{"compound": "gas-phase dissociative ionization e⁻ + c-Si5H10 → H9Si5 (SMILES [SiH]1[SiH2][SiH2][SiH2][SiH2]1) + H⁺ + 2 e⁻", "system": "parent molecule: cyclopentasilane", "method": "ωB97M-V//ωB97X-D3(BJ)", "remark": "not checked against measurements", "0 K thermochemical limit for the reaction [eV]": 17.12}
{"compound": "the gas-phase dissociative electron attachment e⁻ + RuOI2 → RuOI⁻ + I", "method": "PBE0-D3(BJ)//ωB97X-D3(BJ)", "remark": "not checked against measurements; a ground state's spin is unsure", "0 K thermochemical limit for the reaction [eV]": -0.13}
{"compound": "e + AlH₂ → H + AlH+ + 2e (dissociative ionization, gas phase)", "method": "ωB97M-V//ωB97X-D3(BJ)", "remark": "not checked against measurements", "0 K thermochemical limit for the reaction [eV]": 10.12}
{"compound": "gas-phase dissociative electron attachment e⁻ + toluene → CH2Ph + H⁻", "method": "PBE0-D3(BJ)//ωB97X-D3(BJ)", "remark": "not checked against measurements", "0 K thermochemical limit for the reaction [eV]": 3.09}